Calculations on O_Cl (2-fold site) in tetragonal KMnCl3 (potassium manganese chloride) (No. 140) (on 1 of 24 sublattice sites) with HSE06 yield a unit cell dimension a of 7.024 angstrom, a c lattice constant of 9.983 angstrom, an avg. dopant–NN distance (2 neighbors) of 1.840 angstrom and a ΔV/V (per-atom volumes) of -2.050 %.

With HSE06, we obtain for a monoclinic La5Ga2(100) slab (No. 15) (8.0 Å thick film) a mean density of states in a window of roughly ±0.2 eV centred on EF of 0.849 states/eV per atom.

Calculations on orthorhombic ordered Mg0.5Cd0.5S (No. 26) with r2SCAN+rVV10 yield a formation energy of -1.3 eV/atom.

With r2SCAN+D3(BJ)-ATM, we obtain for trigonal Sn2GeS2Se4 (No. 156) a calculated gap between the highest occupied and lowest unoccupied levels of 0.197 eV.

Calculations on orthorhombic WNiIrCo (No. 40) with HSE06 yield a mean density of states in a window of roughly ±0.4 eV centred on EF of 0.416 states/eV per atom, a spin polarization around the Fermi energy of 7.86 % and a largest single-site spin moment (m_max) of 1.947 μ_B.

Calculations on a monoclinic Y2V2O7(110) slab (No. 12) (16.0 Å thick film) with optPBE-vdW yield an EA of 3.2 eV.

Experimentally, Mg2GeO4 (spinel, Fd-3m) has an optical gap of 5.1 eV (film, spectroscopic ellipsometry). With r2SCAN+D3(BJ)-ATM, we obtain for rhombohedral Mg2GeO4 (magnesium orthogermanate) (No. 148) a calculated band gap of 4.1 eV.

With r2SCAN, we obtain for Cd_Cu in 2H-YCuO2 (on 1 of 8 sublattice sites) a unit cell dimension a of 3.520 angstrom, a c lattice constant of 11.60 angstrom, an avg. dopant–NN distance (2 neighbors) of 2.145 angstrom and a ΔV/V (per-atom volumes) of 1.379 %.

Calculations on Mn_Ni in tetragonal MgRh2NiN (No. 123) (on 1 of 6 sublattice sites) with PBEsol yield a unit cell dimension a of 4.050 angstrom, a c lattice constant of 3.721 angstrom, an avg. dopant–NN distance (2 neighbors) of 1.882 angstrom and a ΔV/V (per-atom volumes) of 0.379 %.

With PBEsol, we obtain for the (110) surface of ZrCo2Al (Fm-3m) (6.4 Å film) (remark: doubtful) a mean density of states in a window of roughly ±0.2 eV centred on EF of 0.713 states/eV per atom.

Calculations on the (010) surface of NiYb (Pnma) (11.7 Å film) with r2SCAN yield a vacuum work function of 3.1 eV.

With HSE06, we obtain for Mg_Sc (next to 9 Ag and 1 Au) in tetragonal Sc2AuAg3 (No. 99) (on 1 of 8 sublattice sites) a ΔE_sub of 0.8 eV.

With HSE06, we obtain for monoclinic Y6C3Se2 (No. 12) a mean density of states in a window of roughly ±0.4 eV centred on EF of 0.324 states/eV per atom.

Calculations on a tetragonal FePt2Ni(100) slab (No. 119) (5.6 Å thick film) with HISS (remark: doubtful) yield a vacuum work function of 4.7 eV.

Calculations on Cu substituting for Zn in Cd2ZnSSe2 (Cmc21) (1 in 6) with HSE06 (remark: doubtful: it includes the strain energy of another functional's geometry) yield a ΔE_sub of 2.0 eV.

With r2SCAN+SOC, we obtain for a tetragonal YPd2Si2(100) slab (No. 139) (12.3 Å thick film) a mean density of states in a window of roughly ±0.2 eV centred on EF of 0.588 states/eV per atom.